Calculated properties

Within r²SCAN, CaCO3 (P2_12_12_1) is found to have a mass density of 2.73 g cm⁻³, a ΔE vs. competing phases of 9 meV/atom and a crystal binding energy relative to isolated atoms of 6.07 eV atom⁻¹. When CaCO3 (R-3c) is measured, the density is 2.7 g/cm³ (298 K) and the cohesive energy is 2849.3 kJ/mol (298 K, enthalpy of atomisation at 298.15 K).
LiHoC2N4 (C2/m) was studied in r²SCAN, where its ΔEf equals -0.87 eV atom⁻¹.
Within r²SCAN, ThOsIrSi2 (P4/nmm) is found to have a ΔEf of -0.98 eV atom⁻¹.
Within an optimally tuned hybrid with spin-orbit coupling, Ga2MgTe4 (I-4) is found to have a computed band-gap energy of 2.20 eV.
UMnSr2O6 (R-3) was studied in r2SCAN+U fit to orders, Monte Carlo, where its TC (energy-mapping method) equals 35 K.
Cu2V3Cl8 (R-3m) was studied in GGA-PBEsol, where its energy width W of the d bands nearest the Fermi level equals 1.21 eV, its largest hopping integral in the frontier d bands equals 0.206 eV, its dimensionality of the strong-hopping network equals 2 and its energy spread of the frontier d-orbital levels equals 0.11 eV.
TcRb2OF4 (Cmcm) (element: Tc) was studied in r2SCAN+U (U by linear response), where its r2SCAN+U band gap (on-site term only, from r2SCAN linear response) equals 3.84 eV.
Within r2SCAN+U, NiBaSi2O6 (C2/c) is found to have a ΔEf of -2.82 eV atom⁻¹.
Within r²SCAN, Li4Cu2NiO5 (Pmmm) is found to have a ΔEf of -1.45 eV atom⁻¹.
Sc2RhSi2 (P4/mbm) was studied in r²SCAN, where its cell volume per atom equals 16.6 A^3/atom.
PbIBr (Pnma) was studied in r2SCAN+rVV10, where its ΔE vs. competing phases equals 6 meV/atom.
Within GGA-PBE, IrSnBi3Br2 (Cm) is found to have a mass density of 7.33 g cm⁻³, a ΔE vs. competing phases of 19 meV/atom and a crystal binding energy relative to isolated atoms of 3.32 eV atom⁻¹.